At the LDA level, Ge2Bi2S5 (P-3m1) (-1.2% equibiaxial strain in (0001)) shows a calculated E_g^dir of 0.315 eV.
According to HSE06+D3(BJ), CCl3F3Ge (C2/m) has a calculated E_g^dir of 6.285 eV.
At the DD-RSH-CAM level, C10H14O4Pt (P-1) (-1.6% equibiaxial strain in (001)) shows a calculated E_g^dir of 5.569 eV.
According to optB88-vdW, SnAs4Se7 (P-3m1) (on the lattice of SnSb4Se7) (remark: doubtful: the gap is so narrow that the bands may be crossed or inverted) has a calculated E_g^dir of 0.239 eV.
According to HSE06+D3(BJ), HfGeSeTe3 (Cmc21) has a calculated E_g^dir of 1.125 eV.
According to GGA-PBEsol, K3SeO4F (I4/mcm) (+2.25% [100]/[001] shear strain) has a calculated E_g^dir of 4.203 eV.
According to HSE, Ga2Si2O7 (C2/m) (on the lattice of In2Si2O7) has a calculated E_g^dir of 3.887 eV.
According to HSE, AgSnTlS3 (Cmcm) (-0.8% biaxial strain in the (001) plane) has a calculated E_g^dir of 1.084 eV and a median optical excitation energy of 4.147 eV.